GGA-PBEsol run on diffusion of the N self-interstitial along the (10-13) twin boundary in WC-type TaN (remark: not checked against measurements) finished: segregation energy from the same defect in bulk TaN (negative if bound) = -4.42 eV